DFT results

We ran r²SCAN+rVV10 on Ge-substituted AlN in the rocksalt structure (cation-site occupancy: 12.5% Ge, 4.17% compensating vacancies) (stress-free, Al40Ge6N48 SQS supercell, one configuration) and found that its average Bader charge of Al is 2.54 e, its average Bader charge of Ge is 2.20 e and its average Bader charge of N is -2.39 e. We ran r²SCAN+rVV10 on rs-Al0.67Sc0.33N with 4.17 cation% Gd (stress-free, Al30Sc16Gd2N48 SQS supercell, one configuration) and found that its average Bader charge of Al is 2.52 e, its average Bader charge of Sc is 1.89 e, its average Bader charge of Gd is 1.86 e and its average Bader charge of N is -2.28 e. We ran r²SCAN+rVV10 on t-HfO2:Al (P42/nmc) with 6.25% Al on the cation sublattice and 1.56% charge-compensating V_O on the O sublattice (epitaxial constraint: polar phase (001), biaxial strain -2%, orientation of lowest energy for this phase, 1 SQS, Hf30Al2O63) (remark: the tetragonal cell is distorted, and is tetragonal only on average) and found that its average Bader charge of Al is 2.58 e, its average Bader charge of Hf is 2.73 e and its average Bader charge of O is -1.38 e. When wz-AlN:Zn,Ta with 33.3% Zn and 16.7% Ta as percentages of all cation sites (stress-free, Al24Zn16Ta8N48 SQS supercell, one configuration) is calculated with r²SCAN+rVV10, the average Bader charge of Al is 2.50 e, the average Bader charge of Ta is 2.51 e, the average Bader charge of Zn is 1.10 e and the average Bader charge of N is -2.04 e. When polar orthorhombic (Pca2_1) Hf0.5Zr0.5O2, Al on 6.25% of cation sites, Ce on 3.12% of cation sites, compensating O vacancies on 1.56% of O sites (stress-free, Zr15Hf14Al2CeO63 SQS supercell, one configuration) is calculated with r²SCAN+rVV10, the average Bader charge of Al is 2.60 e, the average Bader charge of Hf is 2.72 e, the average Bader charge of Zr is 2.69 e, the average Bader charge of Ce is 2.37 e and the average Bader charge of O is -1.36 e. When a random fcc Al0.833Mg0.167 alloy is calculated with DFT (r2SCAN), the average Bader charge of Al is -0.30 e and the average Bader charge of Mg is 1.51 e. When Al0.67Sc0.33N constrained to the flat-layered hexagonal structure and containing 6.25% Mg on a cation basis plus compensating V_N on 2.08% of the N sublattice (stress-free, Al29Sc16Mg3N47 SQS supercell, one configuration) is calculated with r²SCAN+rVV10, the average Bader charge of Al is 2.50 e, the average Bader charge of Sc is 1.87 e, the average Bader charge of Mg is 1.68 e and the average Bader charge of N is -2.29 e. When Si-doped layered hexagonal AlN with charge-compensating cation vacancies (Si on 12.5%, vacancies on 4.17% of cation sites), layers held flat (stress-free, Al40Si6N48 SQS supercell, one configuration) is calculated with r²SCAN+rVV10, the average Bader charge of Al is 2.53 e, the average Bader charge of Si is 3.16 e and the average Bader charge of N is -2.50 e. When wz-AlN with a cation-site Gd concentration of 16.7% (film orientation (0001), +1% biaxial strain, Al40Gd8N48 simulation cell, one quasi-random structure) is calculated with r²SCAN+rVV10, the average Bader charge of Al is 2.49 e, the average Bader charge of Gd is 1.88 e and the average Bader charge of N is -2.39 e. We ran r²SCAN+rVV10 on antipolar orthorhombic (Pbca) HfO2 with Al on 12.5% of the cation sites and compensating vacancies on 3.12% of the O sites, with the dopants clustered on neighbouring sites (Hf28Al4O62 periodic cell, no epitaxial constraint, relaxed lattice) and found that its average Bader charge of Al is 2.59 e, its average Bader charge of Hf is 2.72 e and its average Bader charge of O is -1.40 e. We ran r²SCAN+rVV10 on wz-AlN:Zn,Zr with 8.33% Zn and 8.33% Zr as percentages of all cation sites (film orientation (0001), -1% biaxial strain, Al40Zn4Zr4N48 simulation cell, one quasi-random structure) and found that its average Bader charge of Al is 2.50 e, its average Bader charge of Zn is 1.09 e, its average Bader charge of Zr is 2.28 e and its average Bader charge of N is -2.36 e. When cubic zinc-blende Al0.75Sc0.25N with 2.08% of the cations substituted by Gd (stress-free, Al35Sc12GdN48 SQS supercell, one configuration) is calculated with r²SCAN+rVV10, the average Bader charge of Al is 2.48 e, the average Bader charge of Sc is 1.86 e, the average Bader charge of Gd is 1.81 e and the average Bader charge of N is -2.31 e.